Computed values

Calculations on a (0001)-oriented surface of RuIr2Co2 (R-3m) (10.5 Å film) with DFT (r2SCAN) yield a DOS near EF (about ±0.2 eV) of 1.124 states/eV per atom, a spin polarization around the Fermi energy of -10.37 % and a largest single-site spin moment (m_max) of 2.222 Bohr magnetons.